Simulation summary

Within SCAN, CaSnZr2S6 (space group P4/mmm) (remark: doubtful: it includes the strain energy of another functional's geometry) is found to have a formation energy of -1.3 eV atom⁻¹. ordered Ta0.5Nb0.5VO5 (space group Amm2, no. 38) was studied in GGA-PBE, where its formation energy equals -2.5 eV atom⁻¹. Within PBE+D3(BJ), SnPtS4 (space group P2/m) is found to have a formation energy of -0.5 eV atom⁻¹. FeMn2Ni3 (space group P4mm, no. 99) was studied in MACE-MPA-0 (machine-learned potential), where its formation energy equals 0.0 eV atom⁻¹.